Calculated properties

crystal	symmetry	system	method	remark	binding energy to the dislocation in charge state +1 (positive = attractive) [eV]
SiC	F$\bar{4}$3m	interstitial sodium at the 30° Shockley partial with an silicon core, Burgers vector 1/6⟨112⟩, line along ⟨110⟩, glide plane (111), core structure: glide set, with its core atoms paired along the line, one defect per 12.3 Å of line	dielectric-dependent r2SCAN hybrid on r2SCAN geometries	the same calculation in r2SCAN missed its lab check in Si	3.95